antifluorite Mg2Sn [Fm-3m], (111) surface, 15.7 Å film by r²SCAN → calculated lowest direct bandgap 1.326 eV; vs lab value: bulk Mg2Sn (Fm-3m): smallest direct gap = 1.2 eV
In3GaTe2Se2 [Cm] by HSE → calculated lowest direct bandgap 0.842 eV
Ga2AlAs2Sb [Pmn21], (100) surface plane, 4.1-Å-thick slab by HSE06@PBE → calculated lowest direct bandgap 2.247 eV
half-Heusler NbRuSb [F-43m], (110) surface plane, 8.7-Å-thick slab by revPBE (remark: doubtful: the gap is so narrow that the bands may be crossed or inverted) → calculated lowest direct bandgap 0.249 eV